According to r2SCAN+rVV10, a single Cl adatom on the Ta(100) surface has a nearest Ta neighbor distance at the minimum-energy binding site of 2.55 angstrom, a vertical adatom height in the most favourable adsorption site, referenced to the clean surface's outermost atom of 2.15 angstrom, a Bader charge in the most favourable adsorption site of -0.74 e and a magnitude of the adatom's Hirshfeld magnetic moment (spin only) at the lowest-energy site of 0.00 Bohr magnetons.